First-principles data

Crystal	Space group	Theory	Result	experiment
Cs2Nb4O11	Imma	DFT-r2SCAN	average electron effective mass 3.30 m_e	-
Ba2MgZn	Fm-3m, no. 225	DFT-r2SCAN	minimum Ba–Mg interatomic distance 3.67 angstrom; minimum Ba–Zn interatomic distance 3.67 angstrom	-
Rh4Ir5	I4/mmm, no. 139	DFT-r2SCAN	elastic tensor component C11 625 GPa; elastic tensor component C12 150 GPa; elastic tensor component C13 226 GPa; elastic tensor component C33 554 GPa; elastic tensor component C44 239 GPa; elastic tensor component C66 162 GPa	-
Ba11P10	Immm, no. 71	r²SCAN+rVV10	hole eff. mass (b direction) 2.4 m_e; c-axis hole mass mh,c 3.0 m_e; hole mass along the a-axis 3.6 m_e	-
Hg2In2ZrCl6	C2/m, no. 12	r²SCAN + spin-orbit coupling	r²SCAN bandgap including SOC 1.18 eV	-
CaO	Pm-3m	DFT-r2SCAN	electronic band gap at the r2SCAN level without SOC 3.28 eV	CaO (Fm-3m): band gap = 7.0 eV
MgNi5Sb	P4/mmm, no. 123	DFT-r2SCAN	(ρλ)_max (worst transport axis) 19.8 ×10⁻¹⁶ Ω m²	-
TlC3ON3	C2/c, no. 15	DFT-r2SCAN	bulk modulus K 13 GPa	-
La2MgAg3Zn4	P-4m2	DFT-r2SCAN	volume per atom 21.3 Å3/atom	-
Ho9CSb5O4	P4/n, no. 85	DFT-r2SCAN	DOS at the Fermi level 0.076 per eV per atom	-
Ba2ZnO2F2	I4/mmm, no. 139	r²SCAN + spin-orbit coupling	valence-band spin-splitting energy 0.00 meV; valence-band spin-splitting coefficient α 0.00 eV Å; energy separation of the spin-split conduction bands 0.00 meV; linear spin-splitting coefficient of the conduction band 0.00 eV Å	-
PbCd2Br6	C2/m, no. 12	r²SCAN+rVV10	in-plane electron mass 0.50 m_e; electron DOS effective mass 0.55 m_e; effective density of states in the conduction band at room temperature 1e+19 per cm³; spacing of the two lowest CBs 0.55 eV; effective mass (holes) 1.5 m_e; in-plane effective mass of holes 1.8 m_e	-
Ba3PdAl10O20	C2/m, no. 12	DFT-r2SCAN	electron occupation of the 5p subshell per barium atom 5.9; Ba 5p-band center vs. VBM (occupied states) -10.64 eV; electron occupation of the 4d subshell per palladium atom 7.9; Pd 4d-band center vs. VBM (occupied states) -3.63 eV; electron occupation of the 3p subshell per aluminum atom 0.7; Al 3p-band center vs. VBM (occupied states) -3.85 eV	-
Ag3Hg2Cl8	C2/m, no. 12	r²SCAN+rVV10	computed band gap in the presence of spin-orbit coupling 0.00 eV	-
Fe2CoB2	P4/mbm, no. 127	DFT-r2SCAN	net magnetic moment μ 1.25 μB per atom	-
CaLaY2Co	P4/mmm, no. 123	DFT-r2SCAN	volume per atom 31.9 Å3/atom	-